Computed values

## aluminum diffusion along the CSL heterointerface of Cu(111) and Ru(0001), heterointerface cell of 13:12 surface cells at 16.1°, Ru lattice strained to fit by -2.7% and -2.7%
RPBE results
remark: the same calculation in r2SCAN missed its lab check; an idealized interface
Q ∥ [-101] (incl. any defect formation): 1.44 eV
Q ∥ [1-21] (incl. any defect formation): 1.44 eV
minimum activation energy over directions, referenced to bulk diffusion: -0.20 eV
activation energy of the triple product sδD_gb minus that of bulk diffusion (easiest direction): -0.56 eV

## GaN(10-10) passivated with one NH2 group on every outermost Ga and one H atom on every outermost N, band of the scissor of NH2 bonded to Ga (one mode per cell) at the reacting site after the step N-H* + SiMe3(NMe2) → N-SiMe3* + HNMe2, 1.0 nm² surface cell
r²SCAN+rVV10 results
remark: not checked against measurements; the product may have lower forms
IR intensity per cell from the dynamic dipole normal to the surface: 3.0 km/mol

## Ta (space group Im-3m), S migration by the interstitial mechanism, under 1 bar each of H2S and H2, as if the solution stayed dilute and no compound formed
r²SCAN+rVV10 + harmonic transition-state theory on rescaled r²SCAN geometries and vibrations results
remark: not checked against measurements; beyond the dilute limit, so only a formal value
log₁₀[Φ/(atoms m⁻¹ s⁻¹)] at 100 °C: 8.8
log₁₀[Φ/(atoms m⁻¹ s⁻¹)] at 400 °C: 13.6
log₁₀[Φ/(atoms m⁻¹ s⁻¹)] at 800 °C: 15.9

## otherwise hydrogen-terminated Si(110) surface, band of the symmetric Ge-H stretch of GeH3 bonded to Si (mixed with the symmetric Ge-H stretch of GeH3 bonded to Ge; one mode per cell) at the reacting site after the step Ge2H6(g) → GeH3* + GeH3* (at two bonded surface atoms (bare Si and bare Ge)), 1.3 nm² surface cell
PBEsol results
remark: not checked against measurements; the product may have lower forms; rough, from few k-points
in-plane infrared intensity Ix + Iy per cell: 26 km/mol

## monoclinic Ga1 In1 O4 Zn1 (space group P2/m), Re_{Ga} defect, Ga and Zn ordered in rows, charge +2, spin 1, about Cs symmetry, nucleus: O with 1 Re at 1.96 Å and 3 In at 2.25 to 2.31 Å, 1.96 Å from the atom with the most spin
PBEsol on HSE06 geometries results
isotropic part of the ¹⁷O hyperfine tensor: -0.56 MHz
anisotropic ¹⁷O hyperfine coupling constant b (A∥ = a + 2b): 4.34 MHz
¹⁷O quadrupole coupling constant: -2.00 MHz
Voronoi spin population of the atom: 0.125 electrons

## gaseous Cu(dmae)2, name: bis(2-dimethylaminoethoxo)copper
ωB97M-V//ωB97X-D3(BJ) results
proportion of Cu 3d character in the extra electron's orbital at the rearranged anion geometry: 55 %
proportion of O 2p character in the extra electron's orbital at the rearranged anion geometry: 25 %
proportion of Cu 4s character in the extra electron's orbital at the rearranged anion geometry: 11 %
r.m.s. radius of the captured electron's orbital in the anion after structural rearrangement: 1.6 Å

## Si3N4 capped with SiO2, N vacancy (charge +1; 6.2 Å into the amorphous Si3N4 from the interface; nearest its centre are Si at 1.6 Å, Si at 1.7 Å and N at 2.4 Å) in a stack
PBEsol on HSE06 geometries results
remark: atoms' shifts narrowly missed their lab check; one small model of the interface
initial-state shift in the 2p binding energy of one silicon atom caused by the defect centered 1.6 Å away: 0.77 eV
initial-state shift in the 2p binding energy of one silicon atom caused by the defect centered 1.7 Å away: 0.35 eV
defect-induced ΔEB(N 1s) (initial state, one atom 2.4 Å from the defect center, lower of 2 distinct values there): 0.62 eV
defect-induced N 1s core-level binding energy shift (initial-state approximation, single atom at 2.4 Å from the defect centre, higher-valued of 2 groups there): 1.26 eV
initial-state shift in the 2p binding energy of one silicon atom caused by the defect centered 2.7 Å away: 0.80 eV
initial-state shift in the 1s binding energy of one nitrogen atom caused by the defect centered 2.7 Å away: 0.72 eV

## trigonal Al3 Ni2 (space group P-3m1), migration of the chlorine interstitial, at the energy maximum along the (001) in-plane migration path, 1 Ni and 4 Al around Cl
r2SCAN results
closest Cl-Ni contact: 2.23 Å
closest Cl-Al contact: 2.29 Å
separation of the chlorine atom from the closest ideal Cl-neighboring aluminum lattice site: 2.04 Å

## exchange reaction WH2Cl3(g) + SiH4(g) → WH3Cl2(g) + SiH3Cl(g)
ωB97X-D3(BJ) results
length of the newly formed W–H bond in the first product: 1.68 Å
W–H Mayer bond order in the first product (new bond): 0.91
Hirshfeld atomic charge of tungsten in product 1: 0.41 e
r(Si–Cl) for the bond formed in the second product: 2.05 Å
Si–Cl Mayer bond order in the second product (new bond): 1.13
Hirshfeld atomic charge of Si in the second reaction product: 0.34 e

## Ga-Zn-O in the amorphous phase (Ga:Zn at. ratio 2:1), O atom (bonded to 2 Ga and 1 Zn at 1.85 to 2.03 Å), melt-quench model no. 5, without defects
HSE06 on r²SCAN geometries results
remark: such values missed their lab check; a learned potential made the glass
¹⁷O quadrupole coupling C_Q (eQV_zz/h): 5.30 MHz

## Hf1 O4 Zr1 (space group Pc), Ta_{Hf}-V_{O}, polar orthorhombic phase, Hf and Zr in alternate (001) planes, charge 0, spin 1/2, on the O site with 2 Hf and 2 Zr at a mean 2.19 Å, about C1 symmetry, nucleus: O with 1 Hf at 2.14 Å, 2 Zr at 2.15 to 2.21 Å and 1 Ta at 2.18 Å, 2.18 Å from the atom with the most spin
DD-PBE0 on HSE06 geometries results
isotropic part of the ¹⁷O hyperfine tensor: 1.15 MHz
anisotropic ¹⁷O hyperfine coupling constant b (A∥ = a + 2b): -2.86 MHz
¹⁷O quadrupole coupling constant: -2.26 MHz
Voronoi spin population of the atom: 0.040 electrons

## amorphous phase of In-Ga-Zn-O with 1:4:1 cation stoichiometry, Ga atom (bonded to 4 O and 1 H; to 5 O without the defect; 2.11 Å from the defect) at an O vacancy holding one H (charge +1; as H on metal; the missing O was bonded to 2 Ga and 1 Zn; nearest metals Ga at 1.7 Å, Ga at 2.2 Å, Zn at 2.7 Å, Ga at 2.9 Å and Ga at 3.5 Å)
HSE06 on r²SCAN geometries results
remark: such values missed their lab check; a learned potential made the glass
NQCC C_Q for Ga-71: -35.9 MHz

## bare Ru(0001), Br atom (bonded to Si, and to Ru of the surface; one of 3 alike) of intact adsorbed SiBr4, coverage 0.99 per nm²
RPBE ΔSCF on r²SCAN+rVV10 geometries results
remark: its lab check passed, but had no case like this; at best metastable, as a reacted form is lower
BE(Br 3d5/2) relative to the Fermi edge with single-line experimental calibration: 70.13 eV

## cubic Ir (space group Fm-3m), cleavage along a (111) plane doped with Zn at Ir sites, Zn areal density 3.91 nm⁻², i.e. 1 per 4 in-plane primitive cells, uncharged cell, interlayer spacing 2.22 Å at the cut
r2SCAN results
remark: not checked against measurements
change in unrelaxed cleavage energy per Zn atom with respect to the pristine crystal: -0.17 eV
maximum traction under rigid separation: 40.1 GPa
relative change in peak traction with respect to the pure crystal: -5.6 %

## reaction of F⁻(aq) with the low-k SiOCH model cluster SiF3-CH3 that breaks the Si–C bond, explicit solvation by 6 further H2O, 1 mol dm⁻³ etchant, by an associative mechanism
ωB97M-V/C-PCM//B3LYP-D4 results
remark: this method missed its lab check; the change with temperature is unreliable
log₁₀(k_TST/s⁻¹) per bond (80 °C, [etchant] = 1 M): -5.7

## diamond (C), W_{C} defect, charge -1, spin 1/2, about D2d symmetry, nucleus: C with 4 C at 1.53 to 1.55 Å, 4.38 Å from the atom with the most spin, mean of 4 alike
HSE06 results
¹³C hyperfine tensor eigenvalue with the smallest absolute value: 3.11 MHz
intermediate-magnitude principal value of the ¹³C hyperfine tensor: 3.20 MHz
principal ¹³C hyperfine coupling constant of largest magnitude: 3.90 MHz
core contribution to A_iso(¹³C): 0.04 MHz

## perovskite SrZrO3 with 1 Zn for Zr and 1 O vacancy in 8 formula units, lowest arrangement found, stress-free, space group P1, pseudocubic axes a ≤ b ≤ c
PBEsol results
remark: not checked against measurements
lattice constant a: 4.076 Å
b: 4.077 Å
c: 4.082 Å
unit-cell volume per formula unit (V/Z): 67.84 Å³
average M–X–M angle between connected octahedra: 155.6 degrees
largest deviation of α, β or γ from 90°: 0.4 degrees

## gaseous MnCp(CO)(N2)⁻, doublet, anion of: carbonyl(cyclopentadienyl)(dinitrogen)manganese
ωB97X-D3(BJ) results
Hirshfeld partial charge on manganese: -0.01 e
Hirshfeld charge on the Cp ligand: -0.35 e
net Hirshfeld charge on coordinated CO: -0.35 e
Hirshfeld charge on the N₂ ligand: -0.30 e
Hirshfeld spin population ρ_spin(Mn): 1.52
Hirshfeld spin on Cp: 0.06

## cubic Y2O3 (space group Ia-3), F on O's site next to a vacancy of O, charge 0, spin 1/2, about C1 symmetry, nucleus: Y with 4 O at 2.22 to 2.35 Å and 1 F at 2.58 Å, with the most spin
DD-PBE0 on HSE06 geometries results
remark: hardly checked against measurements for such a metal; the orbital term is left out, and may be large; the isotropic part lacks core polarization
⁸⁹Y Fermi contact coupling a_iso: -39.2 MHz
A_dip(⁸⁹Y) (A∥ = A_iso + 2A_dip): -4.55 MHz

## gas-phase reaction RuH2Cl2 + H2 → RuH3Cl + HCl
collision-limit rate theory on PBE0-D3(BJ)//ωB97X-D3(BJ) results
remark: the same calculation in ωB97M-V missed its lab check on rates; no saddle was found, and the real rate may be far lower; a species has a lower, rearranged form; the pair may lose H2 instead; needs a change of spin, so may be far slower; a species is a high-lying singlet, not what would really form
log10 of the upper-bound rate coefficient in cm³/(molecule·s) at the high-pressure limit (HPL) for the singlet route at 100 °C: -24.2
log10 of the upper-bound rate coefficient in cm³/(molecule·s) at the high-pressure limit (HPL) for the singlet route at 200 °C: -20.8
log10 of the upper-bound rate coefficient in cm³/(molecule·s) at the high-pressure limit (HPL) for the singlet route at 300 °C: -18.6
log10 of the upper-bound rate coefficient in cm³/(molecule·s) at the high-pressure limit (HPL) for the singlet route at 400 °C: -17.0

## gaseous MoCl5(NCO), name: pentachloro(isocyanato)molybdenum
G0W0@ωB97X-D3(BJ)//ωB97X-D3(BJ) results
remark: not checked against measurements
BE of occupied level 1 (levels counted from the highest, degeneracies grouped): 10.9 eV
BE of occupied level 2 (levels counted from the highest, degeneracies grouped): 11.0 eV
BE of occupied level 3 (levels counted from the highest, degeneracies grouped): 11.6 eV
BE of occupied level 4 (levels counted from the highest, degeneracies grouped): 11.7 eV
BE of occupied level 5 (levels counted from the highest, degeneracies grouped): 11.7 eV
BE of occupied level 6 (levels counted from the highest, degeneracies grouped): 12.0 eV

## pseudomorphic Si0.5Ge0.5/Si(001), Si atom (bonded to 3 Si at 2.35 to 2.48 Å; 2.1 Å from the defect's centre; 2.4 Å into the Si from the interface) at a Si vacancy (charge 0; 3.4 Å into the Si from the interface) in a stack
r²SCAN ΔSCF on HSE06 geometries results
remark: atoms' shifts narrowly missed their lab check; one small model of the interface; the frozen core made Si's shifts 12% too large in test molecules
defect-induced shift in the Si 2p binding energy of the same atom: -0.12 eV

## zinc-blende GaAs (space group F-43m), B on Ga's site next to a vacancy of Ga, charge 0, spin 3/2, about Cs symmetry, nucleus: Ga with 4 As at 2.44 to 2.49 Å, 2.49 Å from the atom with the most spin, mean of 2 alike
PBEsol on HSE06 geometries results
remark: the ground state is unsure; not a gapped ground state in this method
Voronoi spin population of the atom: 0.018 electrons

## F-43m ZnSe containing 3.4×10²⁰ cm⁻³ of N_Se defects (1.56% of Se sites), non-SOC calculation, ordered array of neutral impurities, host at its undoped r2SCAN lattice constants
r2SCAN results
remark: not checked against measurements
E_VBM − EF of the pure host at equal hole concentration with a homogeneous compensating background charge: 0.091 eV

## the gas-phase dissociative ionization e⁻ + Cr(CO)5(CNMe) → Cr(CO)5⁺ + CNMe + 2 e⁻, CNMe: methyl isocyanide
B2GP-PLYP-D3(BJ)//ωB97X-D3(BJ) results
remark: this method's mean absolute error is over its lab check's limit; the double hybrid and the other functionals disagree; a ground state's spin is unsure
thermodynamic threshold (T = 0 K): 11.15 eV

## amorphous SiO2 with 4.1 OH/nm², band of the Si-N stretch of N bonded to two C and Si (mixed with the skeletal bend at Si bonded to two C, N and O; skeletal bend at N bonded to two C and Si; one mode per cell) at the reacting site after the step O-H* + SiMe3(NC4H8) → O-SiMe2(NC4H8)* + CH4, 1.5 nm² surface cell
rev-vdW-DF2 results
remark: not checked against measurements; one small patch, and a learned potential made the glass; the product may have lower forms; less sure, as it couples to atoms that were held
IR intensity per cell from the dynamic dipole normal to the surface: 7.5 km/mol

## α-Al2O3, C_{Al}-Cl_{O}, charge +1, spin 1/2, about C1 symmetry, nucleus: Cl with 3 Al at 2.13 to 2.27 Å and 1 C at 2.39 Å, part of the defect, 2.39 Å from the atom with the most spin
HSE06 results
remark: the sign means little, as η is near 1
CQ(³⁵Cl): 11.1 MHz
EFG asymmetry parameter η: 0.94

## Sc-O bond breaking by HF2⁻(aq) in Sc2O3 modeled as a Sc(OH)F(H2O)-OSc(OH)2(H2O) cluster, 3 additional explicit water molecules, 1 M etchant, alternative to the lowest pathway found, incoming group binds to the metal first
ωB97M-V/C-PCM//B3LYP-D4 results
remark: this method missed its lab check; the metal has fewer neighbors than in many solids, so may react far more easily than its film; the metal may hold too few waters; ωB97M-V's barriers on metals are below measured ones; forms with a further bridge, which can be much lower, were left out
free energy of activation ΔG_act (25 °C, max. rise from reactants or any prior minimum): 62.6 kJ mol⁻¹

## MFM capacitor at V = 0 (film: Pca21 Hf0.5Zr0.5O2 (001), both electrodes: Ru (0001)), 8 cation planes thick, ordered alloy, hcp Ru strained to fit the film, abrupt single-domain model, polarization counted from cubic fluorite, polarized from bottom to top, with one O vacancy in the outermost layer at the top interface, one per 79 Å², neutral cell, planes counted from the interface that the polarization points away from
r²SCAN+rVV10 results
remark: not checked against measurements; the electrode is strained by up to 5.9%
out-of-plane polar displacement of cations relative to anions in cation layer 2: 0.29 Å
out-of-plane polar displacement of cations relative to anions in cation layer 3: 0.30 Å
out-of-plane polar displacement of cations relative to anions in cation layer 4: 0.30 Å
out-of-plane polar displacement of cations relative to anions in cation layer 5: 0.31 Å
out-of-plane polar displacement of cations relative to anions in cation layer 6: 0.31 Å
out-of-plane polar displacement of cations relative to anions in cation layer 7: 0.33 Å

## zinc-blende AlAs (space group F-43m), interstitial H, net spin 0 μB at charge +1 and 1 μB at charge 0
r2SCAN results
remark: a lower electronic state was found; one charge is never the lowest (negative U); one vibration describes it poorly; such barriers missed their lab check, and real ones can be far lower
classical activation energy for hole capture at charge 0, from the CC diagram: 0.03 eV

## Al(CH3CH(CH2)CH3)3 adsorbed on Al/Sc-terminated Al3Sc(111) precovered with 2.5 CH3CH(CH2)CH3 per nm², supercell area of 2.03 nm²
optB88-vdW//rev-vdW-DF2 results
remark: the same calculation in rev-vdW-DF2 missed its lab check on clean surfaces
surface binding energy of the adsorbate, Eb (negative if bound): -1.49 eV
coverage-induced change in adsorption energy from the clean surface (positive if weaker): 0.19 eV

## (0001) surface of AlN with three fluorine atoms for every four outermost aluminum atoms, surface Al atom (bonded to 3 N, and to N of the adsorbate; 1.6 Å below the adsorbate-free surface's top heavy atom; one of 2 alike) beside intact adsorbed Hf(NMe2)4, 1.00 nm⁻² coverage
HSE06 ΔSCF on r²SCAN+rVV10 geometries results
remark: its lab check passed, but had no case like this; the slab has an unscreened polarization field; partly dissociated, with a bond stretched by over 18%; the slab's own field lowers the top's lines by roughly 0.55 eV against the substrate's; its calibration, in a metal, may not carry over; a bond of the surface opens
Al 2p3/2 core ionization energy (relative to the vacuum level of the surface with no adsorbate, calibrated using one experimental peak): 80.13 eV